DFT results

GGA-PBEsol gives Ga5AlAs4Sb2 (P3m1) ((0001)-plane biaxial strain: +1.2%) an energy relative to the unstrained cell of 2.868 meV/atom and a mean in-plane stress, positive in tension of 1.642 GPa.
r²SCAN predicts that stannite Cu2ZnSiTe4 (I-42m) ((001)-plane biaxial strain: +0.8%) has an energy relative to the unstrained cell of 0.870 meV/atom and a mean in-plane stress, positive in tension of 0.590 GPa.
PET-MAD-S 1.6 (machine-learned potential) gives the V-Nb-W-Ru compound VNbWRu3 (P4mm) ((001)-plane biaxial strain: -0.8%) an energy relative to the unstrained cell of 2.213 meV/atom and a mean in-plane stress, positive in tension of -3.026 GPa.
r²SCAN+D3(BJ) gives SrSb4O6Br2 (I4/mmm) (+0.75% biaxial strain in the (001) plane) an energy relative to the unstrained cell of 1.207 meV/atom and a mean in-plane stress, positive in tension of 1.445 GPa.
EAM (force field) predicts that the Ti-W-Mo-Al compound TiW2Mo4Al (R3m) (-2% [0001] uniaxial strain) has an energy relative to the unstrained cell of 5.505 meV/atom and a uniaxial stress, positive in tension of -5.544 GPa.
PET-MAD-S 1.6 (machine-learned potential) predicts that the W-V-Mn compound W3VMn8 (P3m1) (under biaxial strain of +2.4% in the (0001) plane, other dimensions fixed) has an energy relative to the unstrained cell of 23.32 meV/atom and a mean in-plane stress, positive in tension of 12.12 GPa.
SCAN+rVV10 predicts that rock-salt CdS ((111)-plane biaxial strain: +1.2%) has an energy relative to the unstrained cell of 1.801 meV/atom and a mean in-plane stress, positive in tension of 1.630 GPa.
SevenNet-l3i5 (machine-learned potential) gives the Mg-Cu-Ag-Zn compound MgCuAgZn6 (Cm) ((010)-plane biaxial strain: +1.5%) an energy relative to the unstrained cell of 1.171 meV/atom and a mean in-plane stress, positive in tension of 0.786 GPa.
PBEsol+D3 gives Sb2SSeTe (C2/m) (under biaxial strain of -3% in the (100) plane, other dimensions fixed) an energy relative to the unstrained cell of 20.79 meV/atom and a mean in-plane stress, positive in tension of -4.512 GPa.
SevenNet-l3i5 (machine-learned potential) predicts that the Co-Ni-Cu compound Co4Ni3Cu (P2/m) (-2% [010] uniaxial strain) has an energy relative to the unstrained cell of 3.984 meV/atom and a uniaxial stress, positive in tension of -6.001 GPa.
SCAN gives Sn4SSe3 (C2/m) (-2.4% uniaxial strain along [001], other dimensions held) an energy relative to the unstrained cell of 4.958 meV/atom and a uniaxial stress, positive in tension of -2.452 GPa.
r²SCAN predicts that In4AlPAs4 (Cm) (+2% biaxial strain in the (001) plane, other dimensions held) has an energy relative to the unstrained cell of 9.283 meV/atom and a mean in-plane stress, positive in tension of 2.699 GPa.